{"formula": "3C-SiC", "sg": "F-43m", "case": "Ba on Si's site", "xc": "DFT (r2SCAN)", "remark": "the spin is unsure", "unpaired electron count at charge +2": 4, "unpaired electron count at charge +1": 3, "unpaired electron count at charge 0": 2, "unpaired electron count at charge -1": 1, "on-site magnetic moment of Ba in the +2 charge state, integrated over the PAW sphere [μ_B]": 0.23, "on-site magnetic moment of Ba in the +1 charge state, integrated over the PAW sphere [μ_B]": 0.18}
{"formula": "ordered Ge₀.₂₅Si₀.₇₅", "sg": "#115", "case": "Taᵢ, ordered alloy", "xc": "DFT (r2SCAN)", "remark": "the spin is unsure; a lower state may be missing", "unpaired electron count at charge 0": 1, "on-site magnetic moment of Ta in the 0 charge state, integrated over the PAW sphere [μ_B]": 0.28}